Computed values

At the DFT (r2SCAN) level, chalcopyrite CdGeP2 in I-42d shows a density ρ of 4.57 g/cc, an energy above the convex hull of competing phases of -18 meV atom⁻¹ and a crystal binding energy relative to isolated atoms of 3.10 eV atom⁻¹. Experimentally, it has a density of 4.48 g/cm³ (chalcopyrite).

At the DFT (r2SCAN) level, tetragonal AgCuAl2S4 (silver copper aluminum sulfide) in #82 shows a magnetic moment per atom of 0.0 μB per atom.

At the r2SCAN+rVV10 level, orthorhombic CoSbSe3 in #62 (nonmagnetic calculation) shows a formation energy per atom of -0.3 eV atom⁻¹.

At the r2SCAN+U level, rhombohedral CoAlO3 (cobalt aluminum oxide) in #148 shows a V/N of 9 Å^3/atom.

At the r2SCAN+rVV10 level, Ga3Te2 in R-3m shows a formation energy per atom of -0.3 eV atom⁻¹.

At the r2SCAN+U level, triclinic CuFeCrO3 (copper iron chromium oxide) in #2 (remark: the magnetic order is undecided) shows a maximum atomic magnetic moment μ_max of 3.93 μ_B, a volume magnetization μ0M of 0.00 T, an absolute spin polarisation at the Fermi level of 0.00 % and an E(lowest non-FM order) − E(FM) of -104 meV per magnetic atom.

At the DFT (r2SCAN) level, PtTcO4 in I41md shows a maximum atomic magnetic moment μ_max of 1.54 μ_B, a volume magnetization μ0M of 0.00 T and an E(lowest non-FM order) − E(FM) of -130 meV per magnetic atom.

According to DFT (r2SCAN), tetragonal La4O5 (lanthanum oxide) in #87 has a V/N of 18 Å^3/atom.

At the r2SCAN+rVV10 level, MgScSbO5 in P-1 shows a magnetic moment per atom of 0.0 μB per atom.

According to DFT (r2SCAN), Y3NiBS7 in P63 has a maximum atomic magnetic moment μ_max of 1.33 μ_B, a volume magnetization μ0M of 0.00 T and an E(lowest non-FM order) − E(FM) of -57 meV per magnetic atom.

At the DFT (r2SCAN) level, the (001) surface plane of tetragonal Ti5N4 (titanium nitride) in #87 shows a work function φ of 2.9 eV.

According to DFT (r2SCAN), monoclinic BaW2O7 (barium tungsten oxide) in #14 has a density ρ of 6.97 g/cc, an energy above the convex hull of competing phases of 49 meV atom⁻¹ and a crystal binding energy relative to isolated atoms of 6.39 eV atom⁻¹.

According to r2SCAN+rVV10, Mn7Ge3 in Cmcm has a magnetic moment per atom of 0.0 μB per atom.

At the a fit to the RPA's screening (on r2SCAN's bands) level, cubic Ga2O3 (gallium oxide) in #229 shows a screening wave vector of 1.42 Å⁻¹.

At the r2SCAN+rVV10 level, the (11-23) surface plane of rhombohedral CsRb2TlAt4 in #166 shows a surface energy per unit area of 0.2 J m-2.

At the r2SCAN+rVV10 level, monoclinic Fe2AlSbS5 in #4 shows a density ρ of 4.94 g/cc and a crystal binding energy relative to isolated atoms of 3.99 eV atom⁻¹.

According to hybrid DFT (HSE06), Cs2TlMnBr3Cl3 in I4/mmm has a calculated minimum direct band gap of 1.58 eV, a density ρ of 4.23 g/cc and an energy above the convex hull of competing phases of 55 meV atom⁻¹.

At the DFT (r2SCAN) level, orthorhombic intermetallic ScMnFe in #63 shows a V/N of 16 Å^3/atom.

At the r2SCAN+U level, the (001) surface of Ni2CrO5 in I41/amd shows a surface energy per unit area of 0.9 J m-2.

According to r2SCAN+rVV10, monoclinic MoSe (molybdenum selenide) in #12 has a V/N of 19 Å^3/atom.

According to r2SCAN+U, Cs23Ba3GdNi4F48 in P1 (remark: the magnetic order is undecided) has a magnetic moment per atom of 0.1 μB per atom.

According to DFT (r2SCAN), tetragonal intermetallic Ta5Sn4 in #83 has a V/N of 21 Å^3/atom.

At the DFT (r2SCAN) level, orthorhombic Y3Se2S in #71 shows a calculated bandgap of 0.0 eV.

At the r2SCAN+rVV10 level, orthorhombic Au2HgAs2 (gold mercury arsenide) in #63 shows a magnetic moment per atom of 0.0 μB per atom.

According to hybrid DFT (HSE06), hexagonal Fe3Ga5O12 (iron gallium oxide) in #187 has a calculated bandgap of 3.1 eV.

According to r2SCAN+rVV10, rhombohedral CoPtGa2Te6 (cobalt platinum gallium telluride) in #146 has a density ρ of 7.46 g/cc, an energy above the convex hull of competing phases of 128 meV atom⁻¹, a crystal binding energy relative to isolated atoms of 3.45 eV atom⁻¹ and a DOS(EF) of 0.36 per eV per atom.

According to DFT (r2SCAN), orthorhombic MnFeSi5 (manganese iron silicide) in #65 has an energy above the convex hull of competing phases of 78 meV atom⁻¹ and a DOS(EF) of 0.30 per eV per atom.

At the r2SCAN+rVV10 level, Sn2Ge2Sb5 in P-3m1 shows an energy above the convex hull of competing phases of 22 meV atom⁻¹ and a DOS(EF) of 0.04 per eV per atom.

At the r2SCAN+rVV10 level, monoclinic TaBF8 in #4 shows a density ρ of 4.04 g/cc, an energy above the convex hull of competing phases of 18 meV atom⁻¹ and a crystal binding energy relative to isolated atoms of 5.45 eV atom⁻¹.

According to DFT (r2SCAN), orthorhombic intermetallic FeCoPd2Pt2 in #38 has a B0 of 207 GPa.

At the DFT (r2SCAN) level, orthorhombic Sr4SiSe2 in #59 shows a density ρ of 3.77 g/cc, a crystal binding energy relative to isolated atoms of 3.90 eV atom⁻¹ and a DOS(EF) of 0.30 per eV per atom.

According to DFT (r2SCAN), tetragonal NiBe3O (nickel beryllium oxide) in #115 (remark: the magnetic order is undecided) has a maximum atomic magnetic moment μ_max of 0.35 μ_B, a volume magnetization μ0M of 0.13 T, an absolute spin polarisation at the Fermi level of 49 % and an E(lowest non-FM order) − E(FM) of -0.1 meV per magnetic atom.